DFT results

Within DFT-PBE, tetragonal Ba3ZrHf2O9 (space group P4/mmm) is found to have a CBM effective mass of 0.49 m_0.
Within GW (G₀W₀@PBE), ScGaO3 (space group P63/mmc) (+2.4% biaxial strain in the (11-20) plane) is found to have a calculated band gap of 4.43 eV.
Within DFT-PBEsol, monoclinic Ti3CuAl2 (space group P2/m) (under +4.5% shear between [001] and [010]) is found to have an average distance from each atom to its closest neighbor of 2.700 Å, a d_min(Cu–first shell) of 2.672 Å and a maximum first-shell Cu–neighbour separation r_max of 2.863 Å.
tetragonal LaYAl2O6 (space group I-42m) (uniaxial strain ∥ [100]: +1.6%) was studied in SevenNet-0 (machine-learned potential), where its E_strained − E_unstrained equals 2.042 meV atom⁻¹ and its uniaxial tensile stress (negative in compression) equals 3.780 GPa.